DFT results

crystal, symmetry, functional, formation energy per atom [eV per atom]
Mg11LaLi, C2/m, r2SCAN, -0.07